First-principles data

We ran r2SCAN + Boltzmann transport with electron-phonon scattering on ScRh3 [Pm-3m] (remark: this method missed its lab check on Hall coefficients for a constant mean free path) and found that its ordinary R_H (295 K, B → 0) is 2.15 ×10⁻¹⁰ m³/C and its Hall mobility limited by electron-phonon scattering at T = 295 K is 15 cm² V⁻¹ s⁻¹.

When single Cl adatom on a freestanding 1T-ZrS2 monolayer is calculated with r2SCAN+rVV10 (remark: not checked against measurements), the E_f(q = 0), Cl2 gas reference is 0.38 eV.

We ran r2SCAN on HSE06 geometries on an indium monovacancy complexed with interstitial hydrogen (V_In–H_i) in IGZO (InGaZnO4) [P2/m, #10] (Ga and Zn ordered in rows, charge -1, spin 1/2, on the In site with 6 O at a mean 2.19 Å, about Cs symmetry, nucleus: Zn with 5 O at 1.97 to 2.20 Å, 2.02 Å from the atom with the most spin) and found that its eQV_zz/h (⁶⁷Zn) is -11.2 MHz and its integrated spin magnetization in the atom's Voronoi volume is 0.025 electrons.

We ran r2SCAN + T-matrix and Boltzmann transport on Sb on C's site in C [Fd-3m] (neutral, 1 unpaired electron, 1e20 defects/cm³, 300 K, relaxation-time approximation) (remark: this method missed its lab check; leaves out scattering by the defect's spin or reorientation; rough, as its electronic state depends on the k-points; the force constants are rough; sensitive to a small gap between the defect's levels) and found that its frequency at which the cumulative κ_L reaches 50% of its total is 12 THz and its phonon mean free path at 50% cumulative thermal conductivity is 110 nm.

We ran r2SCAN+rVV10 on the etch step (*Si)2(*SiBr)SiBr + Br2(g) → (*Si)(*SiBr)SiBr2 + *SiBr (Br2 breaking the Si-Si back bond) on (2×1) Si(100) with Br on every dimer atom, one each (in-plane supercell area: 1.18 nm2) and found that its ΔE_ZPE for the barrier measured from the adsorbed state is -0.02 eV, its zero-point energy correction to the transition-state energy, relative to the separated reactants is -0.01 eV, its zero-point vibrational energy correction to the adsorption energy before reaction is 0.01 eV and its zero-point contribution to the reaction energy, referenced to the separated reactants and taken to the product is 0.02 eV.

We ran HSE06 on r2SCAN geometries on an O atom (bonded to 1 In, 1 Ga and 1 Zn; 3.05 Å from the defect) at an O vacancy (charge 0; the missing O was bonded to 1 In and 2 Ga; nearest metals Ga at 1.6 Å, Ga at 1.6 Å, In at 2.1 Å, Zn at 3.2 Å and In at 3.2 Å) in amorphous mixed oxide of indium, gallium and zinc in the atomic proportions 2:1:1 (remark: such values missed their lab check; a learned potential made the glass) and found that its ¹⁷O NMR quadrupolar coupling parameter C_Q is 6.06 MHz.

When the band of the Si-O stretch of OH bonded to Si (mixed with the bend of OH bonded to Si; motion of the slab's own bonds; the higher in wavenumber of 2 such; one mode per cell) at the reacting site after the step O-H* + O-HfCl3* → (O)2HfCl2* + HCl (earlier: HfCl4 binds at O-H and loses Cl as HCl) on amorphous SiO2 with 4.1 OH/nm² (slab model with a cell area of 1.5 nm²) is calculated with r2SCAN+rVV10 (remark: one small patch, and a learned potential made the glass; the product may have lower forms), the mean bond distance of the stretching bonds is 1.606 Å, the bond-parallel Cartesian force constant k_∥ between the two bonded atoms is 29.6 eV/Å² and the assigned motion's contribution to the vibrational band is 30 %.

We ran transition-state theory on rev-vdW-DF2//r2SCAN+rVV10 (no better than guessing on published processes) on the initial uptake of HfCl4 after the inhibitor (dimethylamino)trimethylsilane (100 Pa; a layer with a one-molecule gap in each cell wherever it stays) on pristine Co(0001) compared to a-SiO2 with a surface OH density of 4.1 per nm² (precursor pressure at the surface 10 Pa) (remark: this method missed its lab check on sticking probabilities; first steps on ideal surfaces, not a film's selectivity; one patch of a glass that a learned potential made; the slab has a lower form; this approach missed its lab check on selectivity; uptake on Co(0001) may be too high; uptake on SiO2 may be too high) and found that its orders of magnitude by which uptake on Co(0001) is faster than on SiO2 at 150 °C is 3.1 and its orders of magnitude by which uptake on Co(0001) is faster than on SiO2 at 250 °C is 3.4.

We ran scalar-relativistic PBE0 on a free pair of neutral rhenium and mercury atoms (lowest electronic state found, unrestricted calculation) (remark: unlike r2SCAN's) and found that its number of unpaired electrons (n_α − n_β) at r = 0.7 Å is 1.

When the aqueous oxidation of the Ge-H bond of GeH(SiH3)F-H (a cluster model of SiGe) by H2O2 (3 further explicit waters, etchant at 1 mol/L, multistep oxidation) is calculated with ωB97M-V/C-PCM//B3LYP-D4 (remark: this method missed its lab check; probably too high, as this functional overestimates saddles with a long O-O bond; ωB97M-V's barriers for Ge and SiGe are far above those from measured etch rates), the ΔG‡ at 25 °C (maximum rise in G from the reactants or any prior minimum) is 141.8 kJ/mol and the log10 of the per-bond transition state theory rate in s⁻¹ at 25 °C in 1 M etchant is -12.1.

We ran r2SCAN + T-matrix and Boltzmann transport on interstitial iron (Fe_i) in alpha-aluminum oxide (defects of charge +2 at 1×10²⁰ cm⁻³, 300 K, single-mode relaxation time approximation, no scattering by free electrons or holes) (remark: this method missed its lab check on dopants that give free carriers; the defect's scattering is probably a little low) and found that its frequency at which the cumulative κ_L reaches 50% of its total is 4.0 THz and its phonon mean free path at 50% cumulative thermal conductivity is 65 nm.

We ran HSE06 on r2SCAN+rVV10 geometries on yttrium-doped GaN, hexagonal BN-like polymorph with planarity enforced, 8.33% cation-site doping (in-plane lattice fixed to that of wurtzite (0001) at -2% biaxial strain, one Ga44Y4N48 special quasirandom structure) (remark: this method missed its lab check) and found that its calculated E_g (counting any defect levels) is 3.0 eV.

We ran r2SCAN+rVV10 on the ligand transfer F* + SiCl3(CH3) → Cl* + SiFCl2(CH3), which hands Cl to the added Al atom (originally bonded to 5 F) on α-AlF3(01-12) with one extra AlF3 formula unit (in-plane supercell area: 1.92 nm2) (remark: not checked against measurements) and found that its adsorption energy before reaction (negative if bound) is -0.82 eV, its overall reaction energy, separated reactants to separated products is -0.21 eV, its reaction energy from the separated reactants to the adsorbed products, before desorption is -1.35 eV and its product desorption energy is 1.14 eV.

When the reaction H* + H* → H2(g) (recombinative desorption) at the two atoms of one dimer (Si-H and Si-H) on otherwise uncovered Si(001)-2×1 surface, one As atom buried just below the reacting site (2.36 nm² simulation cell) is calculated with transition-state theory on rev-vdW-DF2//r2SCAN+rVV10 (remark: r2SCAN+rVV10 missed its lab check on barriers), the base-10 logarithm of the barrier-crossing rate constant in s⁻¹ at 400 °C is -4.3, the base-10 logarithm of the barrier-crossing rate constant in s⁻¹ at 600 °C is -0.2, the base-10 logarithm of the barrier-crossing rate constant in s⁻¹ at 800 °C is 2.4 and the base-10 logarithm of the barrier-crossing rate constant in s⁻¹ at 1000 °C is 4.1.

When the gas-phase reaction Zn(guan)2 → Zn(guan) + guan (guan: N,N'-diisopropyl-2-dimethylamidoguanidinato) is calculated with PBE0-D3(BJ) (remark: not checked against measurements), the ΔH_diss(298 K) of the bond is 363.4 kJ/mol and the reaction entropy change at 298 K, 1 bar is 224 J/(mol K).

When MgO [Fm-3m] (in tension along [110], other stresses relaxed) is calculated with RPBE (remark: the same calculation in r2SCAN missed its lab check; in r2SCAN an instability sets in before the peak), the theoretical tensile strength, taken at the first true-stress peak is 26.8 GPa.

We ran r2SCAN+rVV10 on the reaction Co(CH3)2* → Co vacancy + Co(CH3)2(g) at a top Co atom (originally bonded to 5 Cl) on CoCl2(10-14) surface (in-plane supercell area: 1.49 nm2) (remark: not checked against measurements; its electronic state is in doubt) and found that its energy to desorb the etch product is 2.32 eV.

When the gas-phase reaction B(CH2tBu)Cl2 → BCl2 + CH2tBu is calculated with CCSD(T)//PBE0-D3(BJ) (remark: not checked against measurements), the ΔH_diss(298 K) of the bond is 426.8 kJ/mol.

We ran r2SCAN-D4//ωB97X-D3(BJ) on the gas-phase ion-pair formation e⁻ + nPrOH → CH3CH2CHOH⁺ + H⁻ + e⁻ (parent molecule: 1-propanol) (remark: not checked against measurements) and found that its E_th (thermochemical, 0 K) is 9.69 eV.

When NH2 adsorbed on fluorinated rutile TiO2(110), with 5.2 terminal F and 5.2 bridging F per nm² (coverage 0.87 per nm², intact) is calculated with RPBE-D3//r2SCAN+rVV10 (remark: not checked against measurements; depends on the slab's thickness; the surface is metastable, as it has a lower form), the adsorption energy (negative if bound) is -0.31 eV.

When conversion of surface-bound cyclo[C(C(C)(CH2))CH(O)CHC(C)CHCH] to cyclo[C(C(C)(CH2))CH(O)CC(C)CHCH] by O adatoms, with OH* as co-product, on Ru(0001) is calculated with harmonic transition-state theory on optB88-vdW//rev-vdW-DF2 (remark: the same calculation in rev-vdW-DF2 missed its lab check on barriers), the log₁₀(k_1/s⁻¹), forward step, per site with θ = 1 for each adsorbed reactant, T = 200 °C is -9.2, the log₁₀(k_1/s⁻¹), forward step, per site with θ = 1 for each adsorbed reactant, T = 300 °C is -5.2, the log₁₀(k_1/s⁻¹), forward step, per site with θ = 1 for each adsorbed reactant, T = 400 °C is -2.4 and the log10 of the reverse rate coefficient in s⁻¹ per surface site at 300 °C, for unit coverages of the reacting species is 7.7.

We ran optB88-vdW//rev-vdW-DF2 on Ni–(cyclic C(CHCH3)CHCHCHCH) fragment on the Ni(111) surface (remark: the same calculation in rev-vdW-DF2 missed its lab check) and found that its ΔE_f (vs. Ni(s), CH4(g), H2(g)) is 6.63 eV.

We ran PBEsol molecular dynamics on one impact of a neutral 15 eV Ar atom on monolayer of MoS2 (incident along the normal, on a line that passes 1.44 Å from S at the top and 1.89 Å from S at the top, slab at 0 K) (remark: not checked against measurements; one trajectory, not a mean) and found that its Ar projectile depth at deepest penetration (from the topmost host atom, positive downward) is -0.40 Å and its greatest recoil energy of any of the slab's atoms is 2.05 eV.

When the reaction N2H4(g) → N2H3* + H* (dissociative adsorption; N2H3 goes to the Ga atom and H to the N atom) at two bonded surface atoms (bare Ga and bare N) on clean GaN(10-10) surface (1.32 nm² simulation cell) is calculated with transition-state theory on rev-vdW-DF2//r2SCAN+rVV10 (remark: r2SCAN+rVV10 missed its lab check on barriers), the log10(k/s⁻¹) from the adsorbed state at 700 °C is 10.2, the log10(k/s⁻¹) from the adsorbed state at 900 °C is 10.7 and the log10(k/s⁻¹) from the adsorbed state at 1100 °C is 11.1.